Simulation summary

Within DFT-r2SCAN, S in place of As at the interface of TiN(001) on In0.5Ga0.5As(001) (0.72×10¹⁴ per cm²) (remark: the reference site may not be converged; an idealized interface; this method failed its lab check on Si and Ge) is found to have an E_seg (relative to bulk In0.5Ga0.5As) of -1.14 eV.